| compound | space group | system | method | E_vac − E_VBM [eV] | observed |
|---|---|---|---|---|---|
| orthorhombic KNbO₃(010) surface | - | terminated by half a plane of O, with KNbO beneath, from the bulk band edges | r²SCAN | 6.82 | - |
| MgBeSi₂P₄(110) surface | I4̄ | MgSiP₂-terminated, with P beneath, from the bulk band edges | HSE06 | 5.59 | - |
| CdZnSi₂As₄(001) surface | I4̄ | terminated by half a plane of As, with ZnSi beneath, from the bulk band edges | HSE06 | 5.69 | - |
| Sr₃CaSn₄O₁₂(010) surface | Pm | Sr₂O₂-terminated, with 2 O beneath, from the bulk band edges | HSE06 | 5.09 | - |
| RbBaTaS₄(100) surface | Pnma | terminated by S (out of BaS), with Ba beneath, from the bulk band edges | HSE06 | 5.13 | - |
| Ag2CuFeF7 | C2/c | (001) surface, ending in half a plane of F over F and F, from the bulk band edges | HSE06 | 7.88 | - |
| AgMgNiF₆(001) surface | C2/c | terminated by half a plane of Ag, with 3 F beneath, from the bulk band edges | HSE06 | 8.73 | - |
| AgHgPS4 | Pc | (10-1) surface, ending in S over AgHgP, from the bulk band edges | HSE06 | 6.94 | - |
| Ir4Ge5 | P-4c2 | (104) surface, ending in 2 Ge over Ge, from the bulk band edges | r²SCAN | 4.59 | - |
| Cd4Te3S | Pmm2 | (001) surface, ending in half a plane of Cd over TeS, from the bulk band edges | HSE06 | 5.52 | - |
| MgZnPtO₄(101) surface | Imma | terminated by half a plane of Mg, with Zn beneath, from the bulk band edges | r²SCAN | 4.04 | - |
| Cu2CdGeTe2Se2 | C2 | (100) surface, ending in half a plane of Cu over TeSe, from the bulk band edges | r²SCAN+rVV10 | 4.68 | - |
| Ca₄Mn₂O₇(100) surface | Cmce | terminated by 2 O, with 2 Ca beneath, from the bulk band edges | r²SCAN+U | 3.39 | - |
| Ca₂V₂O₇(O₂) | C2/c | (110) surface plane, terminated by 2 O, with CaO₂ beneath, from the bulk band edges | r²SCAN | 6.99 | - |
| CdZn₃Se₄(100) surface | P4̄m2 | Zn₂Se₂-terminated, with CdZnSe₂ beneath, from the bulk band edges | r²SCAN+rVV10 | 5.96 | - |
| Nb₂O₅(010) surface | P1 | terminated by O (out of NbO), with Nb (out of NbO₂), 2 O (out of NbO₂), Nb (out of NbO) and 2 O beneath, from the bulk band edges | r²SCAN | 6.33 | Nb2O5 (phase not stated): ionisation energy = 7.79 eV |
| C₅H₈O₅Zn(100) surface | P2₁/c | H-terminated, with H beneath, from the bulk band edges | HSE06 | 7.12 | - |
| Mg₂TaN₃(110) surface | Cmc2₁ | MgN-terminated, with MgTaN beneath, from the bulk band edges | HSE06 | 5.56 | - |
| CdZn₃O₄(100) surface | Pmn2₁ | O-terminated, with 2 Zn beneath, from the bulk band edges | HSE06 | 7.22 | - |
| Zr₃SnO₈(112) surface | I4̄2m | terminated by 2 O, with O beneath, from the bulk band edges | r²SCAN | 7.31 | - |
| double perovskite Sr₂InOsO₆(001) surface | - | O-terminated, with 2 Sr beneath, from the bulk band edges | r²SCAN | 2.87 | - |
| Ba₂CrO₄(001) surface | P2₁/c | Ba-terminated, with O, pattern: 1 of 2 that end so beneath, from the bulk band edges | r²SCAN+U | 2.30 | - |
| LiAlCl4 | P21/c | (001) surface, ending in 2 Cl over Li, from the bulk band edges | r²SCAN | 8.29 | - |
| Mg₂B₂₄C(110) surface | P4̄n2 | terminated by half a plane of B, with Mg beneath, from the bulk band edges | r²SCAN | 4.52 | - |
| GaAsO₄(011) surface | C222₁ | terminated by half a plane of O, with O beneath, from the bulk band edges | r²SCAN | 9.52 | - |
| BaMo(BO₃)₂(100) surface | P1̄ | terminated by half a plane of O, with B, O, half a plane of O and BaMo beneath, from the bulk band edges | r²SCAN+U | 6.13 | - |
| pinchite (Hg₅O₄Cl₂) | - | (010) surface plane, Hg-terminated, with HgO₂ beneath, from the bulk band edges | r²SCAN | 6.19 | - |
| Pb₇SnTe₈(100) surface | Fm3̄m | Pb₄Te₄-terminated, with Pb₃SnTe₄ beneath, from the bulk band edges | HSE06 | 4.24 | - |
| melilite-type Ba₂ZnGe₂O₇(101) surface | - | terminated by O (out of GeO), with Ba, 2 O, Ge (out of GeO) and ZnO beneath, from the bulk band edges | HSE06 | 6.66 | - |
| BiNbO4 | P-1 | (011) surface, ending in O over O, O and Nb, from the bulk band edges | r²SCAN | 7.90 | - |
| hexagonal antiperovskite Ba₃SbN(101̄1) surface | - | terminated by half a plane of N, with 2 Ba beneath, from the bulk band edges | HSE06 | 2.53 | - |
| Ca₃MnFe₂O₈(100) surface | P2₁ | terminated by 2 O, with O beneath, from the bulk band edges | r²SCAN+U | 6.31 | - |